First-principles data

* added Ti atom in a-Ni50Ta50, optimized from starting points in the largest free-volume pockets, avg. over sites: r2SCAN meta-GGA (remark: a learned potential made the glass) Bader charge of Ti at its equilibrium site 1.14 e, Bader volume of Ti at its equilibrium site 10.3 Å³, magnetic moment on Ti at its relaxed site 0 Bohr magnetons, dNN of Ti at its relaxed site 2.41 Å